Calculated properties

In the lab, GeS2 (I-42d) shows a = 5.48, c = 9.14 Å (II).
Q: What does HSE give for germanium(IV) sulfide (I-42d)?
A: The lattice constant a is 5.732 Å and the unit-cell edge length c is 9.013 Å.

Task: estimate the r²SCAN result for a vanadium-for-titanium substitution in Al2Cu2Pd2TiZr (P-4m2) (1 in every 4 substituted).
Answer: lattice constant a 4.359 Å, unit-cell edge length c 6.293 Å, mean distance between the dopant and its 8 nearest neighbours 2.579 Å and volumetric strain based on volume per atom -0.547 %